Simulation summary

α-germanium, sulfur-fluorine pair (S(Ge)–F(i)), spin-polarized, total moment 1 μB at charge state 0 and 0 μB at charge state -1
functional: HISS
remark: one charge is never the lowest (negative U); it has rearranged away from the named sites; one vibration describes it poorly; such values missed their lab check
Huang–Rhys factor S for relaxation in charge state 0 from the geometry of charge state -1: 41
ħΩ (charge 0, 0/-1 configuration coordinate): 12 meV
ħΩ (charge -1, 0/-1 configuration coordinate): 15 meV
emission bandwidth at 0 K for hole capture by a center of charge -1: 0.14 eV